Si: silicon with 4 Si added, in charge state +2, structure f3dde6 / PBEsol / energy difference ΔE with respect to the starting configuration: -0.58 eV